DFT results

crystal & space group & case & functional & result \\
\hline
BaRh4Sb12 & Im-3 & - & a learned potential, Reuss's bound at 300 K, on a structure that the potential relaxed and DFT didn't & bulk modulus in the Reuss approximation at 300 K computed with a machine-learned force field 94.1 GPa \\
Ca3Ir(CN)3 & P63/m & - & HSE06 & calculated band gap 1.4 eV \\
Li$_{5}$Ir$_{2}$AlSi$_{2}$ & No. 166 & - & r2SCAN & E$_{f}$ -0.4 eV atom⁻¹ \\
LiTaS2 & R3m & temperature: 300 & r2SCAN & 4ph scattering rate Γ$_{4ph}$ normalised by the total rate for heat-carrying modes at 300 K (BTE with r2SCAN force constants) 7 %; phonon MFP at 50% of cumulative κ$_{L}$ at 300 K from the Boltzmann transport equation with r2SCAN 40.2 nm \\